First-principles data

According to transition-state theory on HSE06-D3(BJ)//r²SCAN+rVV10, bis(2,4-dimethylpentadienyl)ruthenium adsorbed on a full inhibitor layer of acetic acid (bound by AcOH + OH* → C2H3O2* + H2O; 3.4 per nm²) on amorphous SiO2 with 4.1 OH per nm² (1.45 nm² cell, gas at 10 Pa) (remark: not checked against measurements; one patch of a glass that a learned potential made; the slab has a lower form; with estimated vibrations) has a log10 of the equilibrium fractional coverage by the intact molecule, ignoring reactions (250 °C) of -8.1.
At the r²SCAN + Landauer transport level, the metal-to-metal interface of fcc Ir(111) with an interfacial O dose of 6.9 × 10¹⁴ at/cm² (stacking from bottom to top, close-packed rows parallel, leads aligned) (remark: this method missed its lab check on sharp joins of pure metals; an idealized interface) shows a specific resistance of 0.347 fΩ m², a mean electron reflection probability of 39.7 % and a Landauer conductance per area of 1.143 ×10¹⁵ S/m².